{"compound": "Cu2TiSe3", "space_group": "C2/m", "system": "Nb on Ti's site", "method": "r²SCAN with HSE06 band edges", "remark": "further charges may be stable", "N_unpaired (q = +1)": 0.00, "N_unpaired (q = 0)": 1}
{"compound": "BaAl(BO3)F2", "space_group": "P-62c, hexagonal", "system": "substitutional vanadium on the aluminum site", "method": "r²SCAN with HSE06 band edges", "N_unpaired (q = +2)": 0.00, "N_unpaired (q = +1)": 1, "N_unpaired (q = 0)": 2, "N_unpaired (q = -1)": 3, "N_unpaired (q = -2)": 4}
{"compound": "AgZn2GaO4", "space_group": "I-42m, tetragonal", "system": "silver-on-zinc antisite defect", "method": "r²SCAN with HSE06 band edges", "N_unpaired (q = 0)": 1, "N_unpaired (q = -1)": 0.00}
{"compound": "Mg2TeSe", "space_group": "P3m1", "system": "interstitial Mg", "method": "r²SCAN+rVV10 with HSE06 band edges", "remark": "further charges may be stable", "N_unpaired (q = +2)": 0.00, "N_unpaired (q = +1)": 1}
{"compound": "SbAsO4", "space_group": "P2_1/m, monoclinic", "system": "substitutional silicon on the arsenic site", "method": "r²SCAN+rVV10 with HSE06 band edges", "remark": "further charges may be stable", "N_unpaired (q = 0)": 1, "N_unpaired (q = -1)": 0.00}
{"compound": "Mg2(BO3)F", "space_group": "Pnma", "system": "O on F's site", "method": "r²SCAN with HSE06 band edges", "remark": "further charges may be stable", "N_unpaired (q = 0)": 1, "N_unpaired (q = -1)": 0.00}
{"compound": "4H-SiC", "space_group": "P6_3mc, hexagonal", "system": "substitutional lithium on the carbon site, Wyckoff site 2a, x = 0, y = 0, z = 0.19", "method": "r²SCAN with HSE06 band edges", "remark": "further charges may be stable", "N_unpaired (q = +3)": 0.00, "N_unpaired (q = +2)": 1, "N_unpaired (q = +1)": 0.00, "N_unpaired (q = 0)": 1, "N_unpaired (q = -1)": 0.00}
{"compound": "Al2Mo3O12", "space_group": "Pbcn, orthorhombic", "system": "native oxygen interstitial", "method": "r²SCAN with HSE06 band edges", "N_unpaired (q = +1)": 1, "N_unpaired (q = 0)": 0.00, "N_unpaired (q = -1)": 1, "N_unpaired (q = -2)": 0.00}
{"compound": "SbO(AsO4)", "space_group": "P2_12_12_1, orthorhombic", "system": "substitutional tungsten on the antimony site", "method": "r²SCAN with HSE06 band edges", "remark": "further charges may be stable", "N_unpaired (q = +1)": 0.00, "N_unpaired (q = 0)": 1}
{"compound": "Cs2PtC2", "space_group": "P-3m1", "system": "interstitial H", "method": "r²SCAN with HSE06 band edges", "N_unpaired (q = +1)": 0.00, "N_unpaired (q = 0)": 1, "N_unpaired (q = -1)": 0.00}
{"compound": "monazite-type SrSeO4", "system": "hydrogen in an interstitial position", "method": "r²SCAN with HSE06 band edges", "N_unpaired (q = +1)": 0.00, "N_unpaired (q = 0)": 1, "N_unpaired (q = -1)": 0.00}
{"compound": "Y2Mo3O12", "space_group": "P-42_1m, tetragonal", "system": "substitutional zirconium on the yttrium site", "method": "r²SCAN with HSE06 band edges", "remark": "further charges may be stable", "N_unpaired (q = +1)": 0.00, "N_unpaired (q = 0)": 1}
{"compound": "beta-TeO3", "system": "substitutional antimony on the tellurium site", "method": "r²SCAN with HSE06 band edges", "remark": "further charges may be stable", "N_unpaired (q = 0)": 1, "N_unpaired (q = -1)": 0.00}
{"compound": "orthorhombic GeS2", "system": "substitutional fluorine on the sulfur site, at (0.09, 0.27, 0.41) on the 16b Wyckoff position", "method": "r²SCAN+rVV10 with HSE06 band edges", "N_unpaired (q = +1)": 0.00, "N_unpaired (q = 0)": 1, "N_unpaired (q = -1)": 0.00}
{"compound": "BiCuS2", "space_group": "Pnma, orthorhombic", "system": "bismuth-on-sulfur antisite defect, 4c site (0.14, 0.25, 0.4)", "method": "r²SCAN+rVV10 with HSE06 band edges", "remark": "further charges may be stable", "N_unpaired (q = 0)": 1, "N_unpaired (q = -1)": 0.00}
{"compound": "chalcopyrite CdSiAs2", "space_group": "I-42d, tetragonal", "system": "arsenic-on-silicon antisite defect", "method": "r²SCAN with HSE06 band edges", "N_unpaired (q = +1)": 0.00, "N_unpaired (q = 0)": 1, "N_unpaired (q = -1)": 0.00}
{"compound": "K6Na3GaSb4", "space_group": "P6_3/mmc, hexagonal", "system": "substitutional barium on the potassium site", "method": "r²SCAN+rVV10 with HSE06 band edges", "remark": "further charges may be stable", "N_unpaired (q = +1)": 0.00, "N_unpaired (q = 0)": 1}
{"compound": "Ag2ZnSiTe4", "space_group": "I-4, tetragonal", "system": "silver-on-zinc antisite defect", "method": "r²SCAN+rVV10 with HSE06 band edges", "N_unpaired (q = 0)": 1, "N_unpaired (q = -1)": 0.00}
{"compound": "ordered Ga0.5Al0.5F3", "space_group": "R-3, rhombohedral", "system": "substitutional oxygen on the fluorine site", "method": "r²SCAN with HSE06 band edges", "N_unpaired (q = +1)": 2, "N_unpaired (q = 0)": 1, "N_unpaired (q = -1)": 0.00}
{"compound": "CsSbH2Cl8", "space_group": "P-1, triclinic", "system": "vacancy on the hydrogen sublattice", "method": "r²SCAN+rVV10 with HSE06 band edges", "N_unpaired (q = +1)": 0.00, "N_unpaired (q = 0)": 1, "N_unpaired (q = -1)": 0.00}
{"compound": "InGa2Sb3", "space_group": "Cc, monoclinic", "system": "vacancy on the indium sublattice", "method": "r²SCAN+rVV10 with HSE06 band edges", "N_unpaired (q = 0)": 1, "N_unpaired (q = -1)": 0.00, "N_unpaired (q = -3)": 0.00}
{"compound": "beta-AgBiSe2", "system": "substitutional vanadium on the bismuth site", "method": "r²SCAN with HSE06 band edges", "N_unpaired (q = 0)": 2, "N_unpaired (q = -1)": 3}
{"compound": "HfZrO4", "space_group": "P-1", "system": "Zr vacancy", "method": "r²SCAN with HSE06 band edges", "N_unpaired (q = +4)": 0.00, "N_unpaired (q = +3)": 1, "N_unpaired (q = +1)": 1, "N_unpaired (q = 0)": 0.00, "N_unpaired (q = -1)": 1, "N_unpaired (q = -3)": 1}
{"compound": "pectolite (NaCa2Si3O8(OH))", "system": "substitutional lithium on the calcium site, 2i position, fractional coordinates 0.36, 0.42, 0.15", "method": "r²SCAN with HSE06 band edges", "remark": "further charges may be stable", "N_unpaired (q = 0)": 1, "N_unpaired (q = -1)": 0.00}